{"compound": "adsorbate-free Cu(100) surface", "system": "ordered monolayer of the carboxylic acid C7H6O2 (R-COOH → RCOO* + ½ H2, R = phenyl), 4.51 × 10¹⁴ molecules/cm², 2 per cell", "method": "rev-vdW-DF2", "remark": "this kind of calculation missed its lab check", "monolayer thickness (top atom of the uncoated surface to top atom of the molecules, excluding H) [Å]": 6.7}
{"compound": "gaseous Ru(EtCp)", "system": "name: (ethylcyclopentadienyl)ruthenium", "method": "r2SCAN-D4//ωB97X-D3(BJ)", "remark": "not checked against measurements; a ground state's spin is unsure", "adiabatic electron affinity [eV]": 0.66, "first VDE of the corresponding monoanion [eV]": 0.64}
{"compound": "AlN (wurtzite), B content 4.17% of cation sites", "system": "(0001)-oriented film at -3% biaxial strain, single Al46B2N48 special quasirandom structure, lowest unconstrained polarization-switching path found for 48 formula units", "method": "DFT-LDA", "remark": "not checked against measurements", "switching barrier Eb [meV per formula unit]": 100.3}
{"compound": "Rh(C2H4)Cp adsorbed on Rh(111)", "method": "rev-vdW-DF2", "net Bader charge of the adsorbate [e]": -0.22, "ΔΦ_ads at an area of 1.01 nm² per adsorbate [eV]": -1.24, "highest harmonic vibrational frequency of the adsorbate [1/cm]": 3093}